Simulation summary

According to DFT (r2SCAN), the (010) facet of orthorhombic TaBi3O7 [C222_1, #20] (terminated by O (out of 4 O), with 2 Bi, 3 O (out of 4 O) and 2 O beneath, from the bulk band edges) has an EA of 2.34 eV.
At the DFT (r2SCAN) level, the (0001) facet of trigonal WPdSrO6 [P312, #149] (terminated by a half layer of Sr, with 3 O beneath, from the bulk band edges) shows an EA of 2.37 eV.
At the hybrid DFT (HSE06) level, the (100) surface of CdZn3Se4 [P-4m2] (ending in Zn2Se2 over CdZnSe2, from the bulk band edges) shows an EA of 4.17 eV.
According to DFT (r2SCAN), the (001) facet of monoclinic Y13Gd3O24 [C2, #5] (O-terminated, with YO beneath, from the bulk band edges) has an EA of 0.78 eV.
At the DFT (r2SCAN) level, the (001) surface of HfTeO5 [C2/c] (ending in half a plane of Te over O, from the bulk band edges) shows an EA of 4.35 eV.
According to DFT (r2SCAN), the (110) facet of orthorhombic Fe3Sr2O3Se2 [Pbam, #55] (SrSe-terminated, with O beneath, from the bulk band edges) has an EA of 2.12 eV.
According to DFT (r2SCAN), the (310) surface of Mg3ZnO4 [Pm-3m] (ending in MgZnO2 over Mg2O2, from the bulk band edges) has an EA of 1.75 eV.
At the hybrid DFT (HSE06) level, the (100) facet of olivine-type Ca2GeS4 (Ca-terminated, with 2 S beneath, from the bulk band edges) shows an EA of 3.57 eV.
According to DFT (r2SCAN), the (01-12) surface of LaSc(PO4)2 [P-3m1] (ending in 2 O over O, from the bulk band edges) has an EA of 3.54 eV.
According to DFT (r2SCAN), the (310) facet of Ga-1212 (GaCu2PrSr2O7) (Cu-terminated, with Cu and Sr beneath, from the bulk band edges) (remark: 4f levels left out) has an EA of 4.23 eV.
According to hybrid DFT (HSE06), the (100) facet of monoclinic iron orthoniobate (FeNbO4) [C2/m, #12] (O-terminated, with Nb beneath, from the bulk band edges) has an EA of 6.63 eV.
At the hybrid DFT (HSE06) level, the (110) facet of triclinic KZn(HPO4)(H2PO4)·H2O [P-1, #2] (terminated by H (out of HO), with H (out of HO), O (out of HO), K, O (out of HO) and H2PO beneath, from the bulk band edges) shows an EA of 0.18 eV.
According to DFT (r2SCAN), the (011) facet of orthorhombic Bi2BaO6 [Fddd, #70] (O-terminated, with O and Bi beneath, from the bulk band edges) has an EA of 5.72 eV.
At the hybrid DFT (HSE06) level, the (131) facet of monoclinic Ca5P8 [C2/m, #12] (P-terminated, with P and Ca5P4 beneath, from the bulk band edges) shows an EA of 2.81 eV.
At the DFT (r2SCAN) level, the (211) facet of cubic Ir3Si7 [Im-3m, #229] (terminated by 2 Si, with Ir3Si3 beneath, from the bulk band edges) shows an EA of 4.11 eV.
At the DFT (r2SCAN) level, the (110) facet of tetragonal Cu2LuO4 [I4_1/a, #88] (O-terminated, with Lu beneath, from the bulk band edges) shows an EA of 5.23 eV.